Calculated properties

| crystal | symmetry | functional | result |
|---|---|---|---|
| tetragonal Li3ScF2Cl4 | I4/mmm, #139 | DFT (PBE) | reciprocal of the direction-averaged inverse hole effective mass 2.681 m_e |
| InNa2AgO2 | I4mm | MACE-MPA-0+D3(BJ) (machine-learned potential) | average volume per atom 16.7 Å³ per atom |